[DFT-r2SCAN] half-Heusler ScAuSn (F-43m, No. 216), [001] axis strained uniaxially by -2% (remark: doubtful: the gap is so narrow that the bands may be crossed or inverted): theoretical band gap = 0.13 eV